DFT results

Fe2Co7 (P-31m, No. 162)
functional: DFT (PBEsol)
energy of formation: 0.04 eV/atom